First-principles data

formula, system, method, remark, result
short-circuited Pt(001)/PbTiO3(001)/Pt(001) capacitor with a tetragonal P4mm film, "17 cation planes thick, ending in PbO, at -2% biaxial strain, fcc Pt strained to fit the film, abrupt single-domain model", PBEsol with a finer k-mesh on r²SCAN+rVV10 geometries, the same calculation in r2SCAN+rVV10 missed its lab check; includes any change in the interface's bonding, change in electron Schottky barrier height on polarization reversal (P away from minus toward the electrode) 0.62 eV
amorphous Al2O3 on amorphous In3GaZn2O8, Zn atom (bonded to 3 O at 1.88 to 2.21 Å and 1 N at 1.98 Å; bonded to the added N; 0.2 Å into the amorphous In3GaZn2O8 from the interface) at an O vacancy with added NH (charge 0; 1.1 Å into the amorphous In3GaZn2O8 from the interface) in a stack, r²SCAN ΔSCF on HSE06 geometries, atoms' shifts narrowly missed their lab check; one small model of the interface, Zn 2p chemical shift from the average binding energy in the bulk-like region of the amorphous In3GaZn2O8 in the absence of the defect 0.03 eV
gaseous SiMe2(OiPr), name: isopropoxodimethylsilicon, binary-encounter-Bethe (BEB) theory on Hartree-Fock orbitals with an ωB97M-V threshold, not checked against measurements, total EI cross section (8 eV) 0.210 Å²; total EI cross section (10 eV) 0.590 Å²; total EI cross section (12 eV) 0.944 Å²; total EI cross section (15 eV) 2.15 Å²; total EI cross section (20 eV) 6.12 Å²; total EI cross section (30 eV) 12.1 Å²
Si(111) surface with all other surface sites capped by H, "reaction SiH3CH3(g) → SiH2CH3* + H* (dissociative adsorption) at two neighbouring top atoms (bare Si and bare Si), 1.15 nm² cell", r²SCAN+rVV10, not checked against measurements, "adsorption energy before reaction, E(adsorbed) − E(separated) -0.27 eV; reaction energy from separated reactants to product -2.51 eV"
gas-phase reaction [Sr(NMe2)2]2 → 2 Sr(NMe2)2, -, a collision-limit estimate on ωB97M-V//PBE0-D3(BJ), not checked against measurements, upper bound on log10(k∞/s⁻¹) at 200 °C -10.1; upper bound on log10(k∞/s⁻¹) at 300 °C -5.1; upper bound on log10(k∞/s⁻¹) at 400 °C -1.6
added Mo atom in a-HfAl2O5, "charge 0, mean over cells", HSE06 on r²SCAN geometries, not checked against measurements; a learned potential made the glass; a saddle is unconfirmed; a lower path may be missing, Em for migration 10 Å away from the lowest-energy site 3.35 eV
one NH3 molecule on free-standing monolayer h-BN with a triangular nine-atom hole (six B and three N) whose 9 rim atoms each carry one H, -, rev-vdW-DF2 on r²SCAN+rVV10 geometries, "r2SCAN+rVV10 missed its lab check on the few such cases measured; partly strain, at r2SCAN+rVV10's lattice constant", energy difference between the permeation transition state and the physisorbed state 0.22 eV
surface reaction HCOOH_ads → HCOO_ads + H_ads on Rh(111) with 4.0 × 10¹⁴ cm⁻² of preadsorbed CH3C, 1.01 nm² cell, rev-vdW-DF2, this method missed its lab check on clean surfaces' barriers; any barrier to entering the layer is left out, transition-state energy relative to the gas-phase reactant -0.50 eV